crystal & system & theory & d(Ce–O) for the 5th–6th nearest O atoms [Å] & Ce–O stretching force constant for the 5th to 6th nearest O atoms [eV/Å²] \\
\hline
beta-Ga2O3 & Ce substituting for Ga (Ce_Ga), charge state +1, on the octahedral gallium site & HSE06 & 2.30 & 4.6 \\